First-principles data

| Compound | Case | Theory | Remark | Result |
|---|---|---|---|---|
| Sc+V co-substituted HfO2 with the tetragonal P42/nmc structure (cation-site fractions: 6.25% Sc, 6.25% V) | zero external stress, random alloy modelled by one Hf28Sc2V2O64 SQS | r2SCAN+rVV10 | the tetragonal cell is distorted, and is tetragonal only on average; the cell is held, and may deform if free | ⟨Z*⟩ of Sc 4.05 e; ⟨Z*⟩ of Hf 5.30 e; ⟨Z*⟩ of V 5.00 e; ⟨Z*⟩ of O -2.60 e |
| Sc+P co-substituted HfO2 with the tetragonal P42/nmc structure (cation-site fractions: 6.25% Sc, 6.25% P) | zero external stress, random alloy modelled by one Hf28Sc2P2O64 SQS | r2SCAN+rVV10 | the tetragonal cell is distorted, and is tetragonal only on average; the cell is held, and may deform if free | ⟨Z*⟩ of Sc 3.97 e; ⟨Z*⟩ of Hf 5.21 e; ⟨Z*⟩ of P 4.07 e; ⟨Z*⟩ of O -2.53 e |
| Sc-doped monoclinic ZrO2 (P21/c) with Sc on 12.5% of cation sites and charge-compensating vacancies on 3.12% of O sites | Zr28Sc4O62 SQS supercell, one configuration, matched to the polar phase's (001) plane at 0% biaxial strain, own lowest-energy orientation | r2SCAN+rVV10 | - | ⟨Z*⟩ of Sc 3.91 e; ⟨Z*⟩ of Zr 5.23 e; ⟨Z*⟩ of O -2.62 e |